Calculations on SnRhS in P21/c with DFT (r2SCAN) yield a cell length a of 6.236 angstrom, a unit-cell parameter b of 6.210 angstrom, a c lattice constant of 6.265 angstrom, a theoretical density of 7.484 g/cm^3, an average nearest-neighbor distance of 2.432 angstrom and a lattice angle β of the conventional cell of 111.9 degrees.
With MACE-MPA-0 (machine-learned potential), we obtain for Os3Mo in Pmmn a G_VRH of 218.5 GPa, a Young's modulus (Voigt–Reuss–Hill average) of 544.1 GPa, a ν (Hill average) of 0.245, a longitudinal wave velocity of the polycrystalline aggregate of 5.875 km s⁻¹, a transverse acoustic velocity vT in polycrystalline form of 3.414 km s⁻¹ and an elastic Debye temperature θD of 459.7 K.